Simulation summary

[r2SCAN meta-GGA] V2Ti3Si4 (vanadium titanium silicide) (space group P21/c, monoclinic): shortest V nearest-neighbour distance = 2.551 Å, longest V–neighbour distance in the first coordination sphere = 2.709 Å
[DFT (PBEsol)] LaV2O6 (lanthanum vanadium oxide) (space group C2/m, monoclinic): shortest V nearest-neighbour distance = 1.643 Å, longest V–neighbour distance in the first coordination sphere = 1.960 Å
[DFT (PBEsol)] V2Cr2Al5 intermetallic (space group Immm, orthorhombic), (001) in-plane biaxial strain of +2% (remark: doubtful): shortest V nearest-neighbour distance = 2.412 Å